Simulation summary

formula & symmetry & functional & E$_{form}$ [eV per atom] \\
\hline
YSc$_2$InN$_4$ & Pmmm & DFT-HSE06 & -1.37 \\
PdPtZn$_{10}$ & C2/m & DFT-HSE06 & -0.29 \\